First-principles data

(1 0 5)-oriented Fe₂ScSi₂ surface (I4/mmm) by r2SCAN → vacuum work function 3.95 eV
PrPt (Pnma), (001) surface by r2SCAN → vacuum work function 2.86 eV
(2 1 1)-oriented PtTa surface (P4/mmm) by r2SCAN → vacuum work function 4.42 eV
(3 2 1)-oriented Ni₂KP₄ surface (I4/mmm), no spin by r2SCAN → vacuum work function 3.92 eV
AlTa3N4 (P63/mmc), (10-10) surface by PBEsol → vacuum work function 4.19 eV
CrGa4 (Im-3m), (111) surface, no spin by r2SCAN → vacuum work function 4.35 eV
(1 0 -2)-oriented Y₄C₇ surface (P2₁/c) by r²SCAN+rVV10 → vacuum work function 3.42 eV
(11-20)-oriented Cu₄S₃ surface (P6₃/m) by PBEsol → vacuum work function 5.67 eV
Cr5B3 (I4/mcm), (213) surface, no spin by r2SCAN → vacuum work function 4.71 eV; vs experiment: Cr5B3 (I4/mcm): work function = 2.74 eV (298 K)
(1 0 -1)-oriented In₅Pt₂Hf₄ surface (P2/m) by r2SCAN → vacuum work function 4.43 eV
(10-12)-oriented Ir₃B surface (P6₃/mmc) by r2SCAN → vacuum work function 5.50 eV
(1 5 1)-oriented AlTi₃GeSi₄ surface (Cmcm) by r2SCAN → vacuum work function 4.30 eV
(01-12)-oriented Ga₃Ti₂N surface (P-3m1) by r²SCAN+rVV10 → vacuum work function 3.91 eV
(2 1 0)-oriented Y₂GeSi surface (P2₁/m) by r2SCAN → vacuum work function 3.65 eV
(0 0 1)-oriented Al₂Fe₅Mn surface (P-4m2) by r2SCAN → vacuum work function 3.69 eV
(1 0 1)-oriented PtMnB surface (Cmcm) by r2SCAN → vacuum work function 4.89 eV
(10-10)-oriented RuBa₂Ge₃ surface (P-62m) by r²SCAN+rVV10 → vacuum work function 1.98 eV
(1 0 1)-oriented BiNiLa₃ surface (Pnma), no spin by r2SCAN → vacuum work function 2.61 eV
(10-10)-oriented NiNb₅Ge₃ surface (P6₃/mcm) by r2SCAN → vacuum work function 4.57 eV
(0 0 1)-oriented PbNi surface (P4/nmm) by r2SCAN → vacuum work function 3.97 eV
HfPdAuIn (F-43m), (110) surface by r2SCAN → vacuum work function 4.36 eV
(1 0 1)-oriented Pt₂B surface (Pnnm) by r2SCAN → vacuum work function 5.47 eV
(0 0 1)-oriented AlZnCu₂Pt₄ surface (Cmmm) by r2SCAN → vacuum work function 4.70 eV
(1 1 1)-oriented NiSc surface (Cmcm), no spin by r2SCAN → vacuum work function 3.56 eV
(2 1 1)-oriented CuPt₈ surface (I4/mmm) by r2SCAN → vacuum work function 5.23 eV
(1 1 2)-oriented Pd₅YLaSi₂ surface (P4/mmm) by r2SCAN → vacuum work function 4.05 eV
(0001)-oriented Al₃Ac surface (P6₃/mmc) by r2SCAN → vacuum work function 3.22 eV
(10-10)-oriented CuPt₂B surface (P6₃/mmc) by r2SCAN → vacuum work function 5.31 eV
Li9Hf27N32 (R-3m), (0001) surface by r2SCAN → vacuum work function 2.66 eV
(10-10)-oriented Hf₂GeN surface (P6₃/mmc) by r2SCAN → vacuum work function 3.34 eV
(01-13)-oriented Y₂NaS₃ surface (P-3m1) by PBEsol → vacuum work function 2.72 eV
(1 1 0)-oriented L10 silver antimony telluride surface by r²SCAN+rVV10 → vacuum work function 4.55 eV